Computed values

1. O site occupied by N in a stack of amorphous SiO$_2$ between two W(110) contacts with an extra 1.8 O per nm², in a-SiO$_2$, 9.2 Å from the outermost atomic plane of the electrode at interface 1, coordinated by 2 Si, 8.8×10¹³ cm⁻²: LAK (remark: one site in one model; unstable Bader basins) number of Bader electrons that the electrode gains from the defect -0.40, Bader charge of the N atom -2.36 e